Formula & Symmetry & System & Functional & Remark & Magnetic moment [μB per atom] \\
\hline
MnNiO2 & P4/mmm & (110) surface, 4.4 Å film & DFT-LDA & not the ground state; doubtful & 1.5 \\
spinel CuCrTiS4 & Imma & - & DFT (r2SCAN) & - & 0.4 \\
W2MoCrN4(0 1 0) slab & Cm & 5.7 Å film & DFT (PBE) & doubtful & 0.0 \\
Cu3Au-type Ni3Mn(1 1 1) slab & - & 4.0 Å film & PW91 & - & 1.4 \\